{"formula": "Ru(0001) (clean surface)", "case": "reaction Hf(OtBu)4 → Hf(OtBu)3* + OtBu* (Hf(OtBu)4 = tetrakis(tert-butoxo)hafnium) at a full inhibitor layer of butanethiol (bound by BuSH → C4H9S* + ½ H2; 5.7 per nm²), less one molecule per cell,, 1.57 nm² cell, gas at 10 Pa", "xc": "transition-state theory on optB88-vdW//r2SCAN+rVV10", "remark": "not checked against measurements; from a constrained structure, not a true saddle; the inhibitors move aside, over an unknown barrier; with estimated vibrations", "base-10 logarithm of the unimolecular rate constant from the adsorbed state in s⁻¹ at 250 °C": -50.4}
{"formula": "amorphous Al2O3 with 7.2 OH per nm²", "case": "reaction nPrCOOH → C4H7O2* + H* (nPrCOOH = butanoic acid), 1.11 nm² cell, gas at 10 Pa", "xc": "transition-state theory on optB88-vdW//r2SCAN+rVV10", "remark": "r2SCAN+rVV10 missed its lab check on sticking probabilities; one patch of a glass that a learned potential made; the slab has a lower form", "base-10 logarithm of the unimolecular rate constant from the adsorbed state in s⁻¹ at 250 °C": 13.0}
{"formula": "amorphous SiO2 with 4.1 OH per nm²", "case": "reaction O-H* + Ru(C6H6)(chd) → O-Ru(chd)(C6H6·H)* (Ru(C6H6)(chd) = (benzene)(1,3-cyclohexadiene)ruthenium), 1.45 nm² cell, gas at 10 Pa", "xc": "transition-state theory on optB88-vdW//r2SCAN+rVV10", "remark": "r2SCAN+rVV10 missed its lab check on sticking probabilities; a lower path may exist; one patch of a glass that a learned potential made; the slab has a lower form; with estimated vibrations", "base-10 logarithm of the unimolecular rate constant from the adsorbed state in s⁻¹ at 250 °C": -3.9}
{"formula": "amorphous HfO2 with 6.7×10¹⁴ OH/cm²", "case": "reaction O-[C5H13O2Si]* + Hf(NMe2)4 → O-Hf(NMe2)3* + [C5H13O2Si]NMe2* (Hf(NMe2)4 = tetrakis(dimethylamido)hafnium) at a full inhibitor layer of trimethoxy(propyl)silane (bound by Si(nPr)(OMe)3 + H* → SiC5H13O2* + CH4O; 2.5 per nm²), 1.19 nm² cell, gas at 10 Pa", "xc": "transition-state theory on rev-vdW-DF2//r2SCAN+rVV10", "remark": "not checked against measurements; from a constrained structure, not a true saddle; one patch of a glass that a learned potential made; with estimated vibrations", "base-10 logarithm of the unimolecular rate constant from the adsorbed state in s⁻¹ at 250 °C": -27.3}
{"formula": "amorphous Si3N4 with 4.3 NH2 and 4.3 NH per nm², carrying the product of Ru(tmm)(CO)3 → Ru(tmm)(CO)2* + CO", "case": "reaction Ru(tmm)(CO)2* + H2 → RuH(CO)2(tmm·H)* (and then RuC6H8O2 leaves to the gas), 1.16 nm² cell, gas at 10 Pa", "xc": "transition-state theory on optB88-vdW//r2SCAN+rVV10", "remark": "not checked against measurements; its edge-sharing tetrahedra may be unusually reactive; one patch of a glass that a learned potential made; the slab has a lower form", "base-10 logarithm of the unimolecular rate constant from the adsorbed state in s⁻¹ at 250 °C": 2.9}
{"formula": "amorphous TiO2 with 4.1 OH per nm²", "case": "reaction Mo(MeCp)(CO)2(NO) → Mo(MeCp)(CO)(NO)* + CO (Mo(MeCp)(CO)2(NO) = dicarbonyl(methylcyclopentadienyl)(nitrosyl)molybdenum), 1.46 nm² cell, gas at 10 Pa", "xc": "transition-state theory on rev-vdW-DF2//r2SCAN+rVV10", "remark": "this method missed its lab check on sticking probabilities; one patch of a glass that a learned potential made; with estimated vibrations", "base-10 logarithm of the unimolecular rate constant from the adsorbed state in s⁻¹ at 250 °C": -1.3}
{"formula": "AlN(0001) with 0.75 ML NH2 + 0.25 ML NH3 on the surface Al atoms", "case": "reaction N-H* + HfCp(NMe2)3 → N-Hf(NMe2)3* + CpH (HfCp(NMe2)3 = (cyclopentadienyl)tris(dimethylamido)hafnium), 1.00 nm² cell, gas at 10 Pa", "xc": "transition-state theory on rev-vdW-DF2//r2SCAN+rVV10", "remark": "this method missed its lab check on sticking probabilities; a lower path may exist; the polar slab has an unscreened field; with estimated vibrations", "base-10 logarithm of the unimolecular rate constant from the adsorbed state in s⁻¹ at 250 °C": -18.3}
{"formula": "hydroxylated monoclinic ZrO2(-111) facet bearing 4.5 bridging OH groups per square nanometer", "case": "reaction HfCl4 → HfCl3* + Cl*, 1.33 nm² cell, gas at 10 Pa", "xc": "transition-state theory on rev-vdW-DF2//r2SCAN+rVV10", "remark": "this method missed its lab check on sticking probabilities; an unconfirmed saddle; includes a rearrangement of the surface; the saddle may be that of another motion; with estimated vibrations", "base-10 logarithm of the unimolecular rate constant from the adsorbed state in s⁻¹ at 250 °C": 0.4}
{"formula": "bare TiN(100) surface", "case": "reaction benzotriazole → C6H4N3* + H* (by N-H scission, with the H going to the surface's N), 1.16 nm² cell, gas at 10 Pa", "xc": "transition-state theory on rev-vdW-DF2//r2SCAN+rVV10", "remark": "this method missed its lab check on sticking probabilities; with estimated vibrations", "base-10 logarithm of the unimolecular rate constant from the adsorbed state in s⁻¹ at 250 °C": 9.5}
{"formula": "bare W(110)", "case": "reaction HfCpCl3 → Hf(C5H5)Cl2* + Cl* (HfCpCl3 = trichloro(cyclopentadienyl)hafnium) at a full inhibitor layer of aniline (bound by aniline → C6H6N* + ½ H2; 2.0 per nm²), 1.48 nm² cell, gas at 10 Pa", "xc": "transition-state theory on rev-vdW-DF2//r2SCAN+rVV10", "remark": "not checked against measurements; from a constrained structure, not a true saddle; with estimated vibrations", "base-10 logarithm of the unimolecular rate constant from the adsorbed state in s⁻¹ at 250 °C": 13.0}
{"formula": "bare C54-TiSi2(001)", "case": "reaction Hf(NMe2)4 → Hf(NMe2)3* + NMe2* (Hf(NMe2)4 = tetrakis(dimethylamido)hafnium) at a full inhibitor layer of pyridine (bound by pyridine → C5H4N* + H*; 3.8 per nm²), 1.57 nm² cell, gas at 10 Pa", "xc": "transition-state theory on optB88-vdW//r2SCAN+rVV10", "remark": "not checked against measurements; an unconfirmed saddle; the inhibitors move aside, over an unknown barrier; the slab has a lower form; with estimated vibrations", "base-10 logarithm of the unimolecular rate constant from the adsorbed state in s⁻¹ at 250 °C": -19.2}
{"formula": "amorphous Ta2O5 with 4.7 OH per nm²", "case": "reaction [C2H3O2]* + MoO2Cl2 → Cl* + [C2H3O2]MoO2Cl* at a full inhibitor layer of acetic acid (bound by AcOH + OH* → C2H3O2* + H2O; 3.9 per nm²), less one molecule per cell,, 1.27 nm² cell, gas at 10 Pa", "xc": "transition-state theory on ωB97M-V//r2SCAN+rVV10", "remark": "not checked against measurements; one patch of a glass that a learned potential made; the slab has a lower form; with estimated vibrations", "base-10 logarithm of the unimolecular rate constant from the adsorbed state in s⁻¹ at 400 °C": 7.8}
{"formula": "bare Mo(110)", "case": "reaction [C4H9S]* + MoO2(acac)2 → acac* + [C4H9S]MoO2(acac) (MoO2(acac)2 = bis(acetylacetonato)dioxomolybdenum) at a full inhibitor layer of butanethiol (bound by BuSH → C4H9S* + ½ H2; 5.9 per nm²), 1.54 nm² cell, gas at 10 Pa", "xc": "transition-state theory on rev-vdW-DF2//r2SCAN+rVV10", "remark": "not checked against measurements; a structure isn't fully relaxed; from a constrained structure, not a true saddle; its electronic state is in doubt; with estimated vibrations", "base-10 logarithm of the unimolecular rate constant from the adsorbed state in s⁻¹ at 250 °C": -58.2}
{"formula": "Cu(111) (clean surface)", "case": "reaction HfCp(NMe2)3 → Hf(C5H5)(NMe2)2* + NMe2* (HfCp(NMe2)3 = (cyclopentadienyl)tris(dimethylamido)hafnium) at a full inhibitor layer of diethyl sulfide (bound by Et2S → C4H9S* + ½ H2; 2.7 per nm²), 1.48 nm² cell, gas at 10 Pa", "xc": "transition-state theory on rev-vdW-DF2//r2SCAN+rVV10", "remark": "not checked against measurements; the inhibitors move aside, over an unknown barrier; with estimated vibrations", "base-10 logarithm of the unimolecular rate constant from the adsorbed state in s⁻¹ at 250 °C": -15.2}